Simulation summary

Compound & Symmetry & Functional & Result \\
\hline
tetragonal La$_{2}$Ir$_{4}$CuSn$_{3}$ & P$\bar{4}$m2 & DFT-r2SCAN & NN Ir–Sn separation 2.61 Å; NN Ir–Cu separation 2.63 Å; NN La–Ir separation 3.30 Å \\
ScZr2NiCu2Al3 & Amm2 & DFT-r2SCAN & Cu-site V$_{zz}$ -2.80 ×10²¹ V/m²; asymmetry parameter of the electric field gradient at Cu 0.84; abs(C$_{Q}$) for Cu 14.9 MHz; highest zero-field quadrupole resonance frequency of the Cu nuclei 8.28 MHz \\
argyrodite Cu$_{7}$PSe$_{6}$ & P2$_{1}$3 & DFT-r2SCAN & formation enthalpy -0.12 eV atom⁻¹ \\
orthorhombic Ag$_{3}$PaCl$_{8}$ & C222 & r2SCAN+rVV10 & Ag 4d orbital occupancy per atom 9.9; occupied Ag 4d band center relative to the valence band maximum -2.30 eV; Pa 6d orbital occupancy per atom 2.5; Pa 5f orbital occupancy per atom 1.6; occupied Pa 5f band center relative to the valence band maximum -2.48 eV; Cl 3p orbital occupancy per atom 5.3 \\
triclinic TlCoFeF$_{6}$ & P$\bar{1}$ & DFT-HSE06 & maximum absolute local magnetic moment on Fe (atomic-sphere integration) 4.11 Bohr magnetons; maximum absolute local magnetic moment on Co (atomic-sphere integration) 2.64 Bohr magnetons; maximum absolute local magnetic moment on F (atomic-sphere integration) 0.11 Bohr magnetons \\
triclinic C$_{15}$H$_{13}$ClNO$_{2}$PSe & P$\bar{1}$ & r2SCAN+rVV10 & theoretical E$_{gap}$ 3.09 eV \\
monoclinic Ba$_{6}$SeS$_{3}$Br$_{2}$ & C2/m & r2SCAN+rVV10 & Se-site V$_{zz}$ -1.47 ×10²¹ V/m²; asymmetry parameter of the electric field gradient at Se 0.06; Br-site V$_{zz}$ 0.45 ×10²¹ V/m²; asymmetry parameter of the electric field gradient at Br 0.08; abs(C$_{Q}$) for Br 3.37 MHz; highest zero-field quadrupole resonance frequency of the Br nuclei 1.69 MHz \\
LaMg2TaN4 & Pmn21 & DFT-r2SCAN & La 5d orbital occupancy per atom 1.6; occupied La 5d band center relative to the valence band maximum -2.20 eV; La 4f orbital occupancy per atom 0.2; occupied La 4f band center relative to the valence band maximum -1.40 eV; Ta 5d orbital occupancy per atom 2.9; occupied Ta 5d band center relative to the valence band maximum -2.70 eV \\